Q: What does DFT-r2SCAN give for the (010) facet of ScSn3 [Cmcm] (remark: on (010), next to Sn)?
A: The r2SCAN NH3(g) dissociative chemisorption barrier is 1.23 eV, the dissociation barrier of adsorbed NH3 (r2SCAN) is 1.41 eV, the TS energy for NH3 bond scission calculated with the r2SCAN meta-GGA is 1.23 eV and the E_ads(dissociated NH3, adjacent fragments, r2SCAN) is 0.70 eV.

Task: estimate the DFT-r2SCAN result for the (10-110) facet of CCaHf4N4 [R-3m] (remark: on (1 0 −1 10), with the saddle 0.22 eV below the gas).
Answer: r2SCAN NH3(g) dissociative chemisorption barrier 0.00 eV

Task: estimate the DFT-r2SCAN result for the (11-21) facet of CuGeSc [P-62m] (remark: on the CuGe side of (11−21), with the saddle 0.42 eV below the gas).
Answer: r2SCAN NH3(g) dissociative chemisorption barrier 0.00 eV

Q: What does DFT-r2SCAN give for the (110) facet of GaTe3Y4 [P4122] (remark: on (110), with the saddle 0.07 eV below the gas)?
A: The r2SCAN NH3(g) dissociative chemisorption barrier is 0.00 eV.

Q: What does DFT-r2SCAN give for the (001) facet of La5S5Se2 [C2/m] (remark: on the LaS side of (001), N next to La, H to S)?
A: The r2SCAN NH3(g) dissociative chemisorption barrier is 0.31 eV, the dissociation barrier of adsorbed NH3 (r2SCAN) is 1.30 eV, the TS energy for NH3 bond scission calculated with the r2SCAN meta-GGA is 0.31 eV and the E_ads(dissociated NH3, adjacent fragments, r2SCAN) is -0.04 eV.

Task: estimate the DFT-r2SCAN result for the (10-110) facet of CN4SrZr4 [R-3m] (remark: on (1 0 −1 10), with the saddle 0.50 eV below the gas).
Answer: r2SCAN NH3(g) dissociative chemisorption barrier 0.00 eV

Q: What does DFT-r2SCAN give for the (103) facet of HfNb4C3NH [Cm] (remark: on the second side of (103), with the saddle 0.24 eV below the gas)?
A: The r2SCAN NH3(g) dissociative chemisorption barrier is 0.00 eV.

Q: What does DFT-r2SCAN give for the (112) facet of Ba4Ge3Sr [I4/mcm] (remark: on (112), with the saddle 0.16 eV below the gas)?
A: The r2SCAN NH3(g) dissociative chemisorption barrier is 0.00 eV.

Q: What does DFT-r2SCAN give for the (113) facet of C3N7SrYZr8 [P2/m] (remark: on (113), with the saddle 0.56 eV below the gas)?
A: The r2SCAN NH3(g) dissociative chemisorption barrier is 0.00 eV.